Q: What does HSE give for hexagonal La2AgAuGe2 (lanthanum silver gold germanide) (P-6m2)?
A: The calculated band gap with spin-orbit coupling is 0.00 eV.

Q: What does r²SCAN give for Ni5AlSi (P4/mmm)?
A: The states at the Fermi level is 0.65 per eV per atom.

Q: What does r2SCAN+rVV10 give for orthorhombic Tl5SbS4Cl2 (Amm2)?
A: The volume is 30.2 Å³ per atom.

Q: What does r2SCAN+U+rVV10 give for tetragonal MoCuTeO6 (P-421m)?
A: The mean field temperature is 27 K and the Curie Weiss temperature is 27 K.

Q: What does HSE give for triclinic TlCrSn2Cl8 (thallium chromium tin chloride) (P-1)?
A: The sizes of the largest moments within atomic spheres (Cr) is 2.75 μB.

Task: estimate the r2SCAN+U result for RbMnHP3O10 (C2/c).
Answer: calculated least direct gap 1.01 eV

Q: What does r2SCAN shifted to the HSE06 gap give for rhombohedral Li3DySe3 (lithium dysprosium selenide) (R-3) (remark: 4f levels left out)?
A: The onset of direct absorption at 1 per μm is 3.81 eV, the calculated onset above band gap is 0.40 eV, the onset of direct absorption at 10 per μm is 4.10 eV, the direct absorption at 589 nm is 0.00 per μm and the efficiency of an ideal solar cell 0.5 μm thick by direct absorption is 0.2 %.

Task: estimate the r²SCAN result for orthorhombic KHg2F7 (potassium mercury fluoride) (Cmmm).
Answer: nearest neighbours (Hg–F) 2.13 Å and nearest neighbours (K–F) 2.98 Å